Simulation summary

Within r2SCAN, the (101̄2) surface plane of BaIr₂O₆ in P6₃/mcm is found to have a surface formation energy of 0.8 J/m2.